## baddeleyite-type HfO2, Ir(i), charge +3, atom: Hf with 7 O at 2.03 to 2.29 Å and 1 Ir at 2.60 Å, 2.6 Å from the defect
HSE06 ΔSCF on r²SCAN geometries results
remark: such values missed their lab check, which had only other elements; the frozen core may make Hf's shifts 10 to 20% too large
Hf 4f core-electron binding energy shift (ΔCEBE) relative to the pristine lattice: 0.50 eV

## HfSiO4 [I41/amd, No. 141], V(Si), charge -4, atom: Hf with 8 O at 2.05 to 2.32 Å, 2.8 Å from the defect
r²SCAN ΔSCF results
remark: such values missed their lab check, which had only other elements; the frozen core may make Hf's shifts 10 to 20% too large
Hf 4f core-electron binding energy shift (ΔCEBE) relative to the pristine lattice: -1.71 eV
Hf 4f BE shift due to initial-state effects, relative to the perfect lattice: -1.65 eV
core-hole screening component of the hafnium 4f XPS chemical shift vs. the defect-free crystal: -0.06 eV